Simulation summary

Compound & Symmetry & Functional & B0 [GPa] \\
\hline
orthorhombic HfY3N4 & Cmmm, No. 65 & PET-OMat-S (machine-learned potential) & 180 \\
tetragonal Al4RuCuCo6 & I4mm, No. 107 & PBEsol & 188 \\
monoclinic Ca4PSbBr2 & P2/m, No. 10 & PET-OMAD-S (machine-learned potential) & 33 \\
orthorhombic Zn3BeSe2Te2 & Pmm2, No. 25 & PBEsol & 60 \\
MgSiPAs & I212121 & MACE-MPA-0+D3(BJ) (machine-learned potential) & 78 \\
monoclinic Al2Ni2Co4NbTi3 & Cm, No. 8 & PBEsol & 185 \\
orthorhombic FeMnB2 & Imm2, No. 44 & MACE-MPA-0 (machine-learned potential) & 178 \\
rhombohedral BiSr2Cl & R-3m, No. 166 & PET-OMat-S (machine-learned potential) & 20 \\
trigonal Nb2TiSi2C5 & P3m1, No. 156 & SevenNet-0 (machine-learned potential) & 213 \\
cubic AlCuRu2 & Fm-3m, No. 225 & PET-OMat-S (machine-learned potential) & 200 \\
TiWGe2Si2 & F222 & PBEsol & 169 \\
Pt3Cd2Cu & P-3m1 & PET-OMAD-S (machine-learned potential) & 173 \\